Calculated properties

r2SCAN gives the Mg-H pair (Mg_Ga–Hᵢ) in cubic gallium monophosphide (charge 0, Cs symmetry, atom: the defect's H, with 1 P and 1 Mg as neighbours) (remark: the cell may be too small) a P-H-Mg angle of 151 °.